Simulation summary

- amorphous Si3N4 with surface densities of 4.3 NH2 and 4.3 NH per nm², reaction [C5H7O2]* + Ru(cymene)(chd) → [C5H7O2]Ru(cymene)* + chd (Ru(cymene)(chd) = (1,3-cyclohexadiene)(p-cymene)ruthenium) at a full inhibitor layer of acetylacetone (enol) (bound by Hacac + NH2* → C5H7O2* + NH3; 3.4 per nm²), less one molecule per cell,, 1.16 nm² cell, gas at 10 Pa: transition-state theory on optB88-vdW//r2SCAN+rVV10 (remark: not checked against measurements; from a constrained structure, not a true saddle; its edge-sharing tetrahedra may be unusually reactive; one patch of a glass that a learned potential made; the products lie above the transition state; the slab has a lower form; with estimated vibrations) log10 of the probability of reaction per gas-surface collision at 250 °C -18.7
- amorphous Si2N2O with 1.7 NH2, 3.4 OH and 3.4 NH per nm², reaction N-H* + RuCp2 → N-Ru(C5H5)* + CpH (RuCp2 = bis(cyclopentadienyl)ruthenium), 1.18 nm² cell: HSE06-D3(BJ)//r2SCAN+rVV10 (remark: not checked against measurements; its edge-sharing tetrahedra may be unusually reactive; one patch of a glass that a learned potential made; the slab has a lower form) reaction energy before product desorption, relative to the separated reactants 1.06 eV, overall energy change of reaction from isolated reactants to isolated products 2.64 eV, gaseous product desorption energy 1.59 eV
- amorphous MoO3 slab with a surface OH density of 4.1 per nm², modeling the native oxide on molybdenum, reaction O-H* + Ru(EtCp)2 → O-Ru(EtCp)* + EtCpH (Ru(EtCp)2 = bis(ethylcyclopentadienyl)ruthenium) at a full inhibitor layer of butanethiol (bound by BuSH + OH* → C4H9S* + H2O; 4.1 per nm²), less one molecule per cell,, 1.46 nm² cell, gas at 10 Pa: transition-state theory on rev-vdW-DF2//r2SCAN+rVV10 (remark: not checked against measurements; a spectator ligand has slipped on or left its metal; from a constrained structure, not a true saddle; its electronic state is in doubt; one patch of a glass that a learned potential made; other bonds change too; with estimated vibrations) log10 of the reverse rate constant in s⁻¹ at 250 °C 9.0
- amorphous HfO2 with 6.7 OH/nm², reaction C8H17S* + H* → OctSH at a full inhibitor layer of 1-octanethiol (bound by OctSH + OH* → C8H17S* + H2O; 4.2 per nm²), 1.19 nm² cell: transition-state theory on HSE06-D3(BJ)//r2SCAN+rVV10 (remark: r2SCAN+rVV10 missed its lab check on layers' densities and losses; one patch of a glass that a learned potential made; the loss may only thin the layer) log10 of net reaction events per site per second at 150 °C, disregarding competing reactions 4.2, log10 of net reaction events per site per second at 250 °C, disregarding competing reactions 7.2, log10 of net reaction events per site per second at 350 °C, disregarding competing reactions 8.8, log10 of net reaction events per site per second at 450 °C, disregarding competing reactions 9.6
- clean Ru(0001) surface, bis(cyclopentadienyl)dimethylhafnium adsorbed on a full inhibitor layer of butanal (bound by butanal → C4H7O* + ½ H2; 3.8 per nm²), less one molecule per cell,, 1.57 nm² cell: rev-vdW-DF2//r2SCAN+rVV10 (remark: not checked against measurements; the inhibitors move aside, over an unknown barrier) adsorption energy of the intact molecule, negative when bound -0.78 eV
- amorphous SiO2 with 4.1 OH/nm², reaction [C6H5O]* + MoCl5 → Cl* + [C6H5O]MoCl4 at a full inhibitor layer of phenol (bound by phenol + OH* → C6H5O* + H2O; 4.1 per nm²), less one molecule per cell,, 1.45 nm² cell, gas at 10 Pa: transition-state theory on r2SCAN+rVV10 (remark: not checked against measurements; an unconfirmed saddle; one patch of a glass that a learned potential made; the slab has a lower form; with estimated vibrations) Arrhenius activation energy at 400 °C, relative to the adsorbed state 1.45 eV, log10 of the forward prefactor in s⁻¹ at 400 °C, with the adsorbed state as the initial state 11.3, log10 of the rate constant from the adsorbed state in s⁻¹ at 400 °C 0.5, log10 of the reverse rate constant in s⁻¹ at 400 °C 2.9, log10 of the probability of reaction per gas-surface collision at 400 °C -11.7
- disordered RuO2 layer on Ru(0001), with 3.8 OH per nm² (a model of ruthenium's native oxide), reaction Ru(EtCp)2 → C14H17Ru* + H* (by C-H scission; Ru(EtCp)2 = bis(ethylcyclopentadienyl)ruthenium) at a full inhibitor layer of bis(dimethylamino)dimethylsilane (bound by SiMe2(NMe2)2 + H* → SiC4H12N* + C2H7N; 1.9 per nm²), 1.57 nm² cell: optB88-vdW//r2SCAN+rVV10 (remark: not checked against measurements; an unconfirmed saddle; its electronic state is in doubt; one patch of a glass that a learned potential made) saddle-point energy relative to the isolated reactants 2.25 eV, activation barrier relative to the adsorbed state 3.25 eV, ΔETS = ETS(with inhibitor) − ETS(without inhibitor), best site on each surface 2.77 eV
- clean W(110) surface, reaction [C4H9S]* + Mo(cht)(CO)3 → [C4H9S]Mo(cht)(CO)2* + CO (Mo(cht)(CO)3 = tricarbonyl(cycloheptatriene)molybdenum) at a full inhibitor layer of butanethiol (bound by BuSH → C4H9S* + ½ H2; 6.1 per nm²), 1.48 nm² cell, gas at 10 Pa: transition-state theory on rev-vdW-DF2//r2SCAN+rVV10 (remark: not checked against measurements; from a constrained structure, not a true saddle; its electronic state is in doubt; with estimated vibrations) log10 of the rate constant from the adsorbed state in s⁻¹ at 250 °C -67.7